Simulation summary

[ωB97M-V/SMD//B3LYP-D4 with no outer waters] aqueous [Y(OH)4(H2O)2]⁻ ion, distorted octahedral, singlet: lowest Y–OH WBI = 0.51, maximum Y–OH Wiberg bond index = 0.70, Wiberg bond order between Y and coordinated water = 0.20